DFT results

Compound	Symmetry	System	Functional	Result
strontium ruthenium oxide Sr4Ru2O9	No. 150	-	DFT-r2SCAN	average volume per atom 14.5 Å3/atom
yttrium aluminum chromium oxide Y16Al15CrO48	No. 2	(102) face	DFT-r2SCAN	surface energy per unit area 1.67 J m-2
B2 TiOs	-	-	DFT-r2SCAN	E_f -0.81 eV per atom
calcium metastannate	No. 62	-	DFT-r2SCAN	E_f -2.50 eV per atom
thallium zinc tin telluride Tl2ZnSnTe4	No. 121	-	DFT-HSE06	calculated lowest direct bandgap 0.85 eV; calculated E_gap with SO coupling 0.68 eV
olivine Er2ZnS4	-	-	DFT-r2SCAN	E_f -1.99 eV per atom
Tl2Zr(BO3)2	No. 166	-	DFT-r2SCAN	E_f -2.45 eV per atom
ordered CdTe0.25Se0.75	No. 25	-	r2SCAN+rVV10	theoretical density 5.66 g/cm3; energy above the lowest-energy combination of other phases 8 meV/atom; crystal binding energy relative to isolated atoms 2.64 eV per atom